{"compound": "monolayer of MoS2, then modified (added O: 0.7 per nm²)", "system": "recoil ejection of O from the surface, outermost O atom with 1 O-S bond to the surface, 4.231 eV recoil along the outward surface normal, 1.40 nm² cell, 0 K, single trajectory", "method": "r2SCAN molecular dynamics", "force pulling the O back (at 8.63 fs) [eV/Å]": 5.66, "force pulling the O back (at 27.52 fs) [eV/Å]": 0.15, "force pulling the O back (at 48.52 fs) [eV/Å]": 0.14, "force pulling the O back (at 72.52 fs) [eV/Å]": 0.07}